DFT results

beta-mercurous molybdate by r²SCAN+rVV10 -> formation energy per atom -1.4 eV per atom